{"compound": "free-standing (011) slab of polar orthorhombic (Pca21) ZrO₂ with 7 cation layers", "system": "polar axis c, bare", "method": "r²SCAN+rVV10", "remark": "not checked against measurements; includes the effect of the field from its faces' net charge; it may have no barrier to the lower form; only metastable", "surface excess stress per side of the slab, parallel to the 5.27 Å cell axis (negative if compressive) [N/m]": -1.03, "excess stress per surface transverse to the 5.27 Å cell edge (positive values tensile) [N/m]": 2.67, "magnitude of the excess shear stress per face along the 5.27 Å cell edge [N/m]": 1.47}